PBE run on tetragonal zirconium germanate (space group #119), (100) surface plane, slab thickness = 3.9 Å finished: valence band maximum below the vacuum level = 7.70 eV